Calculated properties

Within r2SCAN meta-GGA, F<sub>3</sub>O<sub>3</sub>Rb<sub>3</sub>W (space group R3) (+1.5% shear deformation between [1-100] and [11-20]) is found to have a static dielectric constant ε<sub>0</sub> of 7.2.
CHfNi (space group P-62m) was studied in DFT (PBEsol), where its bulk modulus equals 257 GPa.